| compound | symmetry | theory | result |
|---|---|---|---|
| Cu3MnAs | P4/nmm, No. 129 | r²SCAN+rVV10 | total magnetic moment per atom 0.0 μB per atom |
| Ni2KF6 | Fm-3m, No. 225 | PBE+U | atomic volume 14 Å³ per atom |
| TaTb2B6 | P6/mmm, No. 191 | PBE | E_form -0.7 eV atom⁻¹ |
| CoCu2O4 | R3m, No. 160 | r²SCAN+U | atomic volume 10 Å³ per atom |